Computed values

HSE06 predicts that Oᵢ-Cᵢ in 4H-SiC (4H polytype, charge +1, spin 1/2, about Cs symmetry, nucleus: Si with 4 C at 1.86 to 1.88 Å, 2.76 Å from the atom with the most spin, mean of 2 alike) (remark: the isotropic part lacks core polarization) has an isotropic part of the ²⁹Si hyperfine tensor of -92.9 MHz and a ²⁹Si anisotropic HFCC A_aniso (A∥ = A_iso + 2A_aniso) of -6.39 MHz.

r²SCAN+rVV10//rev-vdW-DF2 gives CoH(PF₃)₄* + H* → Co(PF₃)₄* + H₂* on Si-terminated CoSi₂(111) (remark: this method puts whole depositions too far uphill; the surface itself rearranges) a reaction energy with each species adsorbed separately of 1.26 eV.

PBE0-D3(BJ)/SMD//B3LYP-D4 with no outer waters predicts that the aqueous conversion of [MoO2(C6H5O2)(OH)(H2O)] (distorted octahedral, singlet, ligand bound by 1 phenolic O and 1 phenolic OH, protonated at coordinated phenolic O) to [MoO2(C6H5O2)(OH)(H2O)2] (octahedral, singlet, ligand bound by 1 phenolic O, protonated at phenolic O) (balanced by liquid water; ligand, in any protonation state: catecholate) (remark: not checked against measurements) has a standard Gibbs energy difference (products − reactants) at 25 °C of 18.9 kJ mol⁻¹.

r2SCAN predicts that a •C≡C3 dangling-bond defect centered on a top-layer Si site near the SiO₂/4H-SiC{0001} interface (model 4) (0.9 Å into the 4H-SiC from interface 1, the Si face, (0001), of 4H-SiC against SiO2, total charge 0, reaction: among the atoms of C• + NH3, a step that breaks Si-N and forms C-N) (remark: one path at one site in one model; not checked against measurements) has a formation energy of the initial state from the neutral dangling bond and gas-phase NH₃ of 0.25 eV.

PBEsol on r²SCAN+rVV10 geometries predicts that perovskite (SrTiO₃)_8 containing 2 Sr-site Y and 2 Ti-site Al (one special quasirandom structure, stress-free, space group P1, pseudo-cubic axes ordered a ≤ b ≤ c) (remark: not checked against measurements) has an average BEC of Y along a of 3.86 e, a mean Y BEC along b of 4.03 e, an average dynamical effective charge of yttrium in the c direction of 3.88 e, an average BEC of Sr along a of 2.59 e, a mean Sr BEC along b of 2.55 e and an average dynamical effective charge of strontium in the c direction of 2.61 e.

HSE06+rVV10 on r²SCAN+rVV10 geometries gives single Ni atom on a freestanding h-BN sheet, one layer thick, with one N atom removed (remark: the same calculation in r2SCAN+rVV10 missed its lab check) a binding strength at the deepest site, measured from the isolated atom (positive if bound) of 4.08 eV, a saddle-point energy for passing through, measured from the free-atom limit of -1.31 eV, an energy of the most strongly bound site measured from the adatom state on the pristine sheet of -3.85 eV and an ETS for penetration vs. adatom on the pristine sheet of -1.08 eV.

HSE06 (partly with r²SCAN force constants) + T-matrix and Boltzmann transport predicts that the P_Al defect in 2H-AlN (charge state -2, off-center P, phonon-carrier scattering neglected, directionally averaged) (remark: the same calculation in r2SCAN missed its lab check on dopants that give free carriers; the defect's scattering is probably a little low; rough, as it's largely extrapolated to long waves) has a kL (300 K, defect conc. 1e21 cm⁻³) of 27.8 W/(m·K).

ωB97M-V//ωB97X-D3(BJ) predicts that the gas-phase dissociative electron attachment e⁻ + AlCl2(SMe) → AlCl2⁻ + SMe (remark: not checked against measurements) has a 0 K thermochemical limit for the reaction of 1.40 eV.